First-principles data

Task: estimate the r2SCAN+rVV10 result for rhombohedral Zn3CrP4 in R-3m.
Answer: magnetic moment per atom 0.00 μ_B/atom